Calculated properties

* a single Fe adatom on Ir(100): r²SCAN+rVV10 (remark: this method missed its lab check on metal adatoms) Ead, free-atom reference (negative for exothermic adsorption) -5.511 eV
* C replacing O near the interface of an amorphous Al2O3 layer on amorphous InGa3Zn2O8, 1.0 Å deep in a-InGa3Zn2O8, measured from interface 1: DFT-HSE06 (remark: one site in one model; one charge is only metastable; the glass itself may hold the carrier; a nearby site is lower; a lower state of another sort isn't counted; includes a wider rearrangement of the stack; an unsure charge correction; this method missed its lab check) defect level (+6/+4) above EV of a-InGa3Zn2O8 3.44 eV
* [Pb(C4H3O6)(H2O)]- (solvent: water), distorted seesaw, singlet, ligand bound by 1 alcohol O, 1 alcohol OH and 1 carboxyl O, protonated at coordinated alcohol O; ligand, in any protonation state: L-tartrate: B3LYP-D4/C-PCM with no outer waters bond distance d(O–H) for the H with the most positive atomic charge 0.970 Å, zero-point vibrational energy 271.9 kJ/mol, CN_Pb 4
* gaseous ZnMe2(PMe3), name: dimethyl(trimethylphosphine)zinc: G0W0@ωB97X-D3(BJ)//ωB97X-D3(BJ) (remark: not checked against measurements) IE of occupied level 8, numbered from the top with degenerate levels merged 14.6 eV, IE of occupied level 9, numbered from the top with degenerate levels merged 15.2 eV, IE of occupied level 10, numbered from the top with degenerate levels merged 15.3 eV, IE of occupied level 11, numbered from the top with degenerate levels merged 15.3 eV, IE of occupied level 12, numbered from the top with degenerate levels merged 15.4 eV, IE of occupied level 13, numbered from the top with degenerate levels merged 15.8 eV
* Mo(CH2CHCH2)Cp(CO)2 adsorbed on Mo(321) precovered with 1.8 CH2CHCH2 per nm², supercell area of 1.67 nm²: r²SCAN+rVV10//rev-vdW-DF2 (remark: the same calculation in rev-vdW-DF2 missed its lab check on clean surfaces; the layer rearranges into a higher form than its reference, and a lower one may exist; an adsorbate's ring lies on the surface, and has nearly left its metal; an adsorbed state may be short-lived; the search may have missed a lower arrangement of the layer) E_ads − E_ads(clean surface), positive if weaker 0.50 eV
* adsorbate-free monoclinic WO3(001), reaction H2O → OH* + H* (dissociative adsorption), 1.08 nm² supercell: rev-vdW-DF2//r²SCAN+rVV10 (remark: not checked against measurements) pre-reaction adsorption energy, negative when bound -1.06 eV, reaction energy with the separated reactants as the zero of energy, to the product 0.10 eV, energy of the product at the best site found, relative to the separated reactants -0.12 eV
* gaseous SnMe3(NCO), name: (isocyanato)trimethyltin: G0W0@ωB97X-D3(BJ)//ωB97X-D3(BJ) (remark: not checked against measurements) IE of occupied level 2, numbered from the top with degenerate levels merged 11.2 eV, IE of occupied level 3, numbered from the top with degenerate levels merged 13.5 eV, IE of occupied level 4, numbered from the top with degenerate levels merged 14.4 eV, IE of occupied level 5, numbered from the top with degenerate levels merged 14.7 eV, IE of occupied level 6, numbered from the top with degenerate levels merged 15.1 eV, IE of occupied level 7, numbered from the top with degenerate levels merged 16.4 eV
* a-In–Ga–Zn–O with cation ratio In:Ga:Zn = 2:3:1, O atom (bonded to 1 In and 3 Ga; to 1 In and 2 Ga without the defect; 3.00 Å from the defect) at an O vacancy (charge 0; the missing O was bonded to 2 In and 2 Ga; nearest metals In at 1.9 Å, Ga at 1.9 Å, Ga at 2.4 Å, In at 2.4 Å and In at 3.6 Å): LAK on r²SCAN geometries (remark: such values missed their lab check; a learned potential made the glass) nuclear quadrupole coupling constant C_Q of ¹⁷O 4.17 MHz
* Ge(OH)3-SiH3 Ge-Si bond oxidation by peracetic acid (PAA) with HF in water, cluster model of SiGe, 3 more explicit waters, c(etchant) = 1 mol/L, etchant preassembled, oxidation in multiple steps: LC-ωPBE-D3(BJ)/SMD//B3LYP-D4 (remark: this method missed its lab check) free energy of the Ge–Si bond-breaking transition state TS4 relative to the isolated reactants at 25 °C 59.7 kJ/mol, Gibbs energy of the fourth intermediate relative to the separated reactants (with the bond broken and nothing in its place, 25 °C) 1.0 kJ/mol, Gibbs energy of the fifth intermediate relative to the separated reactants (with the bond broken and nothing in its place, 25 °C) 12.9 kJ/mol, Gibbs energy of the sixth intermediate relative to the separated reactants (with the bond broken and nothing in its place, 25 °C) 15.5 kJ/mol, Gibbs energy of the seventh intermediate relative to the separated reactants (with the bond broken and nothing in its place, 25 °C) 26.7 kJ/mol, Gibbs energy of the eighth intermediate relative to the separated reactants (with the bond broken and nothing in its place, 25 °C) 22.7 kJ/mol
* free-standing Hf0.5Zr0.5O2 slab (parent phase: tetragonal P42/nmc, orientation: (100), cation layers: 8), Miller indices referred to a 3.6 × 3.6 × 5.2 Å cell, alternating Hf and Zr planes, 3 O each replaced by 2 F per surface per 37 Å² cell: one-shot HSE06 on r²SCAN+rVV10 orbitals and geometries (remark: not checked against measurements; the bare film is only metastable; it may have no barrier to the lower form; only metastable) surface reaction energy for HF on the bare film, per O swapped for 2 F with H2O eliminated (negative if downhill) -1.826 eV, IP − IP_bare (each from the bulk valence band edge and averaged over both faces) 2.72 eV
* interstitially incorporated In in amorphous LaAlO3, net charge +1, Fermi energy at midgap, cell average over ground-state sites: r²SCAN+rVV10 on r²SCAN geometries (remark: not checked against measurements; a learned potential made the glass) dissolution energy relative to bulk In 0.78 eV, solution energy relative to an isolated In atom -1.86 eV
* titanium (space group P63/mmc, #194), open step edge parallel to [1-100] between (0001) terraces, average over 11-fold coordinated Ti atoms (neighbors within 3.41 Å) and both alternating single-layer steps on the unreconstructed stepped (1 1 -2 11) surface with 8.0 Å wide terraces: DFT-PBEsol displacement Δz from the ideal bulk site along the outward normal of the vicinal surface -0.04 Å, average relative bond-length change Δd/d_bulk -1.4 %, mean energy of the filled d states (EF set to zero) -1.25 eV